Calculated properties

## C2 adsorbed on Al-terminated NiAl(100)
rev-vdW-DF2 results
remark: this method missed its lab check
formation energy (against CH4(g) and H2(g)): 3.14 eV

## interstitial H near the interface of amorphous La2O3 on amorphous HfO2, 6.3 Å into the amorphous La2O3 from interface 2, bonded to 1 O at charge +1, bonded to 4 La at charge -1
DFT-r2SCAN results
remark: one site in one model; a metastable level in HSE06; the H stays a proton, with its electrons on the stack's own atoms; the same calculation in HSE06 missed its lab check
transition level above valence band of amorphous La2O3 (+1/0): 3.36 eV

## amorphous SiO$_2$ surface at a coverage of 4.1 OH per nm², O atom (in BHO; bonded to H and B; accepting an H bond from O, donating an H bond to O) of the adsorbed product of the step O-H* + O-B(OH)2* → (O)2B(OH)* + H2O (earlier: BCl3 binds at O-H and loses Cl as HCl, then H2O replaces the grafted group's Cl with OH, releasing HCl (twice)), areal coverage of 0.69 per square nanometer
HSE06 ΔSCF on r²SCAN+rVV10 geometries results
remark: its lab check passed, but had no case like this; one small patch, and a learned potential made the glass; the surface is metastable, as it has a lower form; the product may have lower forms
core-level O 1s binding energy (from the vacuum level of the adsorbate-free surface, calibrated to one measured line): 538.86 eV
core-level O 1s binding-energy shift (relative to the substrate's own line): 0.69 eV

## α-Al$_2$O$_3$, chlorine-silicon pair (Cl$_\text{O}$–Si$_\text{Al}$), charge -1, spin 1/2, about C1 symmetry, nucleus: Cl with 3 Al at 2.13 to 2.22 Å, part of the defect, 2.71 Å from the atom with the most spin
DD-PBE0 on HSE06 geometries results
net spin on the atom (in its Voronoi cell): 0.071 electrons

## Si-Si back-bond oxidation of corner Si(OH)-Si on an H-saturated Si10 cluster mimicking a (111) silicon face, by ClO⁻ anions in water, 3 additional explicit water molecules, 1 M etchant, single-step oxidation
LC-ωPBE-D3(BJ)/SMD//B3LYP-D4 results
remark: this method missed its lab check
Gibbs energy of the reactant complex relative to the separated reactants (25 °C): 15.0 kJ/mol
Gibbs energy of the transition state relative to the separated reactants (2 Si-O bonds form, Si-Si breaks and O-Cl breaks, 25 °C): 47.5 kJ/mol
Gibbs energy of the product complex relative to the separated reactants (25 °C): -449.2 kJ/mol

## ZrHfO$_4$ (space group Pc), fluorine-lanthanum pair (F$_\text{O}$–La$_\text{Hf}$), polar orthorhombic phase, Hf and Zr in alternate (001) planes, charge +1, spin 1/2, on the O site with 1 Hf and 2 Zr at a mean 2.11 Å, about C1 symmetry, nucleus: O with 1 O at 2.07 Å, 2 Hf at 2.20 to 2.25 Å and 2 Zr at 2.21 to 2.35 Å, 2.07 Å from the atom with the most spin
DFT-HSE06 results
remark: a lower, rearranged state exists
net p spin on the atom (in its PAW sphere): 0.351 electrons

## H$_2$O* dissociation into OH* + H* on the Ru(0001) surface at an acac coverage of 2.5 nm⁻², 1.59 nm² cell, acac: acetylacetonate
optB88-vdW//rev-vdW-DF2 results
remark: not checked against measurements
reaction energy (each species adsorbed separately): -0.08 eV

## SiCl$_4$* → SiCl$_3$* + Cl* on Br-precovered, Si-terminated tetragonal MoSi$_2$(112) (6.5 Br/nm²), in-plane cell area 1.24 nm²
harmonic transition-state theory on optB88-vdW//rev-vdW-DF2 results
remark: the same calculation in rev-vdW-DF2 missed its lab check on clean surfaces' barriers; the layer has a lower arrangement that the search missed; the surface itself rearranges; the layer rearranges into a higher form than its reference, and a lower one may exist; may be too fast, as any rise to the separated fragments isn't counted
log10 of the reaction probability per collision from the gas (300 °C, if the layer doesn't block it): -15.7

## amorphous oxide with a metal composition of In:Ga:Zn = 4:1:1, O atom (of a hydroxyl; neighbours Ga at 2.05 Å (which has 6 O), In at 2.26 Å (5 O), In at 2.34 Å (6 O); H at 0.991 Å; 0.99 Å from the defect) at interstitial H (charge +1; as a hydroxyl; nearest metals Ga at 2.7 Å, In at 2.7 Å, In at 2.8 Å, In at 2.9 Å and In at 3.0 Å)
r²SCAN with half a core hole results
remark: such values missed their lab check; a learned potential made the glass; includes a lasting rearrangement of the glass
shift of the onset of the O K-edge absorption (relative to the same atom without the defect): 1.87 eV
shift of the centroid of the O K-edge absorption (relative to the same atom without the defect): 1.43 eV

## reaction Al(acac)Cl2* → Al(acac)Cl* + Cl* on Al/Cu-terminated η2-CuAl(001) (axes b < c < a), acac: acetylacetonate
harmonic transition-state theory on rev-vdW-DF2 results
remark: this method missed its lab check on barriers; the saddle has no imaginary mode on a rigid slab
log10 of the forward rate constant in s⁻¹ (200 °C): 12.1
log10 of the forward rate constant in s⁻¹ (300 °C): 12.2
log10 of the forward rate constant in s⁻¹ (400 °C): 12.2
log10 of the backward rate constant in s⁻¹ (300 °C, per site at unit coverages): 9.4
log10 of the reaction probability per collision from the gas (300 °C): 0.0

## gaseous InMeF(dmp), name: (3-dimethylaminopropyl)fluoro(methyl)indium
G0W0@ωB97X-D3(BJ)//ωB97X-D3(BJ) results
remark: not checked against measurements
binding energy of occupied level 14 (counted from the highest, with levels of like energy grouped): 17.1 eV
binding energy of occupied level 15 (counted from the highest, with levels of like energy grouped): 19.1 eV
binding energy of occupied level 16 (counted from the highest, with levels of like energy grouped): 20.6 eV
binding energy of occupied level 17 (counted from the highest, with levels of like energy grouped): 21.3 eV
binding energy of occupied level 18 (counted from the highest, with levels of like energy grouped): 22.2 eV
binding energy of occupied level 19 (counted from the highest, with levels of like energy grouped): 23.2 eV

## short-circuited Mo(110)/Pca2_1-HfO$_2$(001)/Mo(110) heterostructure, 8 cation planes thick, bcc Mo strained to fit the film, abrupt single-domain model, polarization counted from cubic fluorite, with 1/2 H added for each outermost cation at its top interface, at the bottom electrode
PBEsol with a finer k-mesh on r²SCAN+rVV10 geometries results
remark: the same calculation in r2SCAN+rVV10 missed its lab check; includes any change in the interface's bonding
change in the electron barrier on polarization switching (pointing away from the electrode minus toward it): -0.45 eV

## an extra H atom in amorphous Ti42C17N41, mean over cells
r²SCAN on a learned potential's geometries results
remark: a learned potential made the glass; too high, as those sites weren't relaxed in DFT
median energy of its other sites above the most stable: 1.44 eV

## 3C-SiC, boron-boron pair (B$_\text{C}$–B$_\text{C}$), 3C polytype, charge -1, spin 1/2, about C2v symmetry, nucleus: C with 4 Si at 1.88 to 1.89 Å, 6.19 Å from the atom with the most spin, mean of 2 alike
r²SCAN on HSE06 geometries results
remark: in a test radical the isotropic part was over 25% off the all-electron value
isotropic ¹³C hyperfine coupling a: 3.34 MHz
axial ¹³C hyperfine coupling b (A∥ = a + 2b): 1.43 MHz

## aqueous conversion of [Bi(C6H4O7)(H2O)3]⁻ (pentagonal pyramidal, singlet, ligand bound by 1 alcohol O and 2 carboxyl O) to [Bi(C6H4O7)(H2O)3]⁻ (octahedral, singlet, ligand bound by 1 alcohol O and 2 carboxyl O), ligand, in any protonation state: citrate
ωB97M-V/SMD//B3LYP-D4 with 12 explicit outer waters and a learned potential's vibrations results
remark: not checked against measurements; unsure by about 10 kJ/mol
standard Gibbs energy change at 25 °C: 22.0 kJ/mol

## Si3Ge (P-4m2) with Zn on 6.25% of the Ge sites (7.5×10²⁰ cm⁻³), ordered alloy, periodic array of neutral dopants, at the undoped r2SCAN lattice, no spin-orbit coupling
TASK on r²SCAN geometries results
remark: the same calculation in HSE06 missed its lab check
optical effective mass (undoped host with as many holes in rigid bands): 0.344 m_e
unscreened plasma energy (undoped host with as many holes in rigid bands): 2.46 eV